DFT results

r2SCAN meta-GGA run on Ca2RhPdP2 in Pmc21 finished: colour CIELAB (L*) = 75, colour CIELAB (a*) = -1, colour CIELAB (b*) = 3, colour CIELAB (C*) = 3